Within r²SCAN on HSE06 geometries, Au on Si's site next to Ga on Si's site in diamond cubic Si (space group Fd-3m) (charge 0, spin 1, about C3v symmetry, nucleus: Si with 4 Si at 2.35 to 2.36 Å, 7.72 Å from the atom with the most spin, mean of 6 alike) (remark: the ground state is unsure; the isotropic part lacks core polarization) is found to have an isotropic ²⁹Si hyperfine coupling a of -3.94 MHz and an axial ²⁹Si hyperfine coupling b (A∥ = a + 2b) of -1.01 MHz.
Within HSE, Cl on C's site next to vanadium (V, which isn't a vacancy) on Si's site in 4H-SiC (space group P63mc) (4H polytype, charge 0, spin 1, on the quasi-cubic site of C and the quasi-cubic site of Si, about Cs symmetry, nucleus: Si with 4 C at 1.84 to 1.93 Å, 2.7 Å from the atom with the most spin, mean of 2 alike) (remark: the isotropic part lacks core polarization) is found to have an isotropic ²⁹Si hyperfine coupling a of -17.9 MHz and an axial ²⁹Si hyperfine coupling b (A∥ = a + 2b) of -0.81 MHz.